Computed values

| Crystal | Space group | System | Method | Remark | Result |
|---|---|---|---|---|---|
| LaPdGa2Al4 | P4/mmm | Au substituting for Pd, 1 in 4 | PBEsol | - | ΔE_sub 0.9 eV |
| UIr3 | Pm-3m | (111) surface, 11.6 Å film | PBEsol | - | near-Fermi-level density of states (DOS, window half-width ≈ 0.2 eV) 1.165 states/eV per atom |
| MgZrNi₂Bi₂(110) surface | #122 | slab thickness = 10.9 Å | HSE12s | - | E_vac − E_VBM 4.0 eV |
| fluorite-type PtIn₂(311) surface | - | slab thickness = 3.8 Å | r2SCAN+SOC | doubtful: it includes the strain energy of another functional's geometry | surface energy σ 1.1 J m⁻² |
| GaAl₃BAs₅ | #44 | - | HSE06 | - | volume 21 Å^3/atom |
| LaNiCu₂(001) surface | #2 | slab thickness = 12.0 Å | HSE06 | - | near-Fermi-level density of states (DOS, window half-width ≈ 0.2 eV) 0.469 states/eV per atom |
| MgLa₂VO₆(11-20) surface | #148 | slab thickness = 5.5 Å | r2SCAN | - | E_vac − E_VBM 3.6 eV |
| AlBN₂ | #115 | - | HSE06 | - | computed widest band gap in the vicinity of the Fermi level 3.931 eV; computed electronic gap between occupied and empty levels 3.931 eV |
| Ca₅Mg₄Y | #123 | v_Ca× (site 3 of 3), 40-site supercell, all Δμ = 0 relative to the elemental phases | r2SCAN | - | formation enthalpy 1.6 eV |
| NiSe (nickel monoselenide) | - | (110) surface slab, thickness of about 9 Å, with substitution of the outermost Se by Te | PBEsol | - | near-Fermi-level density of states (DOS, window half-width ≈ 0.2 eV) 0.906 states/eV per atom |
| LiCuRuBr₆ | #146 | - | B3LYP | doubtful | photon energy at which the absorption coefficient reaches 10 μm⁻¹ 0.678 eV; optical reflectance for 589 nm light 12.86 %; refractive index at 589 nm 1.966; optical extinction coefficient at a wavelength of 589 nm 0.477; refractive index at 193 nm 1.898; optical extinction coefficient at a wavelength of 193 nm 0.710 |
| Co₃Si(100) surface | #139 | slab thickness = 5.3 Å | HSE06 | doubtful | work function φ 4.2 eV |
| Cd₂HgSe₂Te(010) surface | #8 | slab thickness = 11.0 Å | r2SCAN | - | surface energy σ 0.3 J m⁻² |
| Zr3NbCu2 | P4/mmm | Sc substituting for Nb, 1 in 4 | optB88-vdW | doubtful: it includes the strain energy of another functional's geometry | ΔE_sub 0.0 eV |
| MgSnN₂ (magnesium tin nitride) | #33 | vanadium substituting for Sn, 1-in-8 replacement | PBEsol | - | ΔE_sub -1.6 eV |
| WMoS₂Te₂ | #11 | Bi_Mo, 1-in-4 replacement | HSE06+D3(BJ) | - | near-Fermi-level density of states (DOS, window half-width ≈ 0.4 eV) 0.216 states/eV per atom |
| TaMoCo₅Pt | #38 | - | r2SCAN | - | near-Fermi-level density of states (DOS, window half-width ≈ 0.4 eV) 0.647 states/eV per atom; spin polarisation in the vicinity of the Fermi level -13.63 %; highest spin magnetic moment among all atomic sites 1.173 μB |
| Hf₃MnIr₂ | #123 | - | HSE03 | - | near-Fermi-level density of states (DOS, window half-width ≈ 0.2 eV) 0.404 states/eV per atom |
| Ca3SiS | Imma | - | MACE-MPA-0+D3(BJ) (machine-learned potential) | - | formation enthalpy -1.0 eV atom⁻¹ |
| BaCuGa₂ | #63 | - | HSE06 | - | near-Fermi-level density of states (DOS, window half-width ≈ 0.4 eV) 0.360 states/eV per atom |
| ZrNbTe₄ | #164 | - | rVV10 | - | lattice parameter a 3.864 Å; lattice parameter c 13.64 Å |
| YSc₂S₃ | #164 | - | HSE06 | doubtful: it includes the strain energy of another functional's geometry | formation enthalpy -2.1 eV atom⁻¹ |
| Hf₄NiSn(101) surface | #124 | slab thickness = 4.2 Å | r2SCAN+rVV10 | - | work function φ 4.1 eV |
| Ru₃Ni(11-20) surface | #187 | slab thickness = 4.0 Å | optB86b-vdW | doubtful: it includes the strain energy of another functional's geometry | surface energy σ 3.3 J m⁻² |